Calculated properties

We ran ωB97M-V//PBE0-D3(BJ) on the gas-phase reaction SO2Cl2 → SOCl2 + O (remark: not checked against measurements) and found that its BDE_298 is 389.7 kJ mol⁻¹, its ΔrG (298 K, 1 bar) is 343 kJ mol⁻¹, its ΔrG (500 K, 1 bar) is 311 kJ mol⁻¹ and its ΔrG (700 K, 1 bar) is 279 kJ mol⁻¹.
We ran ωB97M-V//r2SCAN+rVV10 with a CCSD(T) cluster correction on the reaction N-SiH3* + H → N-SiH2* + H2 (hydrogen abstraction by a radical; following N-H* + SiH3(NiPr2) → N-SiH3* + HNiPr2; the grafted Si is bonded to one NH of the surface) on β-Si3N4(0001) with 6.0 surface NH2 and 6.0 surface NH species per square nanometre (1.50 nm² cell) (remark: not checked against measurements) and found that its reaction energy ΔE, separated reactants → separated products is -0.60 eV, its pre-desorption reaction energy, from separated reactants to adsorbed products is -0.66 eV and its energy required to desorb the gaseous product is 0.06 eV.
When F at the asymmetric 31° grain boundary (-5 -3 4)/(-3 2 1) in θ-CuAl2 (lowest arrangement found, 3.63 solute atoms per nm²) is calculated with r2SCAN + Landauer transport (remark: this method missed its lab check on pure metals' clean boundaries; the solute changed the boundary's structure; may depend on the cell's size; may not be converged), the excess specific resistance relative to the clean boundary is 0.328 fΩ m², the specific resistance is 1.33 fΩ m², the ⟨R⟩ for electrons impinging from the (-5 -3 4) grain is 56.4 %, the ⟨R⟩ for electrons impinging from the (-3 2 1) grain is 55.0 % and the Landauer conductance per unit area is 0.4196 ×10¹⁵ S/m².
When the ligand transfer F* + TiCl4 → Cl* + TiFCl3, which hands Cl to a top La atom (originally bonded to 9 F) on (0001) facet of LaF3 (1.33 nm² cell) is calculated with r2SCAN+rVV10, the ΔZPE_ads (before reaction) is 0.03 eV.